Formula	System	Method	Remark	Thermodynamic energy threshold E_thr at 0 K [eV]
gas-phase dissociative ionization e⁻ + PhOMe → C7H7O (SMILES [CH2]Oc1ccccc1) + H⁺ + 2 e⁻	parent molecule: anisole	PBE0-D3(BJ)//ωB97X-D3(BJ)	-	17.61
dissociation of an isolated AlH2I molecule into AlHI and H⁻ upon capture of a free electron	-	CCSD(T)//ωB97X-D3(BJ)	not checked against measurements	2.78
the gas-phase dissociative ionization e⁻ + PH(CF3) → PH⁺ + CF3 + 2 e⁻	-	CCSD(T)//ωB97X-D3(BJ)	not checked against measurements	12.94
gas-phase dissociative electron attachment e⁻ + MgCl(OtBu) → Mg(OtBu) + Cl⁻	-	B2GP-PLYP-D3(BJ)//ωB97X-D3(BJ)	not checked against measurements	1.21
the gas-phase dissociative electron attachment e⁻ + GeCpMe3 → GeMe3⁻ + Cp	-	PBE0-D3(BJ)//ωB97X-D3(BJ)	not checked against measurements	1.60
the gas-phase dissociative electron attachment e⁻ + SeH(NCO) → SeH + NCO⁻	-	PBE0-D3(BJ)//ωB97X-D3(BJ)	not checked against measurements	-0.89
gas-phase reaction e + TiF3(NH3) → NH3⁺ + TiF3 + 2e	-	PBE0-D3(BJ)//ωB97X-D3(BJ)	not checked against measurements	11.00
ionizing collision of an electron with a free HfF4(PH3) molecule producing HfF3(PH3) + F⁺ + 2e	-	ωB97M-V//ωB97X-D3(BJ)	not checked against measurements	24.43
SeCl⁻ formation through loss of neutral CF3 in DEA to gaseous Se(CF3)Cl	-	ωB97M-V//ωB97X-D3(BJ)	not checked against measurements	0.15
Sb(OH)(g) + e⁻ → Sb(g) + OH⁻(g)	-	CCSD(T)//ωB97X-D3(BJ)	not checked against measurements	1.19
gas-phase dissociative ionization e⁻ + SiMe2(NH2) → SiMe2 + NH2⁺ + 2 e⁻	-	ωB97M-V//ωB97X-D3(BJ)	not checked against measurements	14.43
gas-phase dissociative electron attachment e⁻ + SeCl(OMe) → Se(OMe)⁻ + Cl	-	PBE0-D3(BJ)//ωB97X-D3(BJ)	not checked against measurements	0.92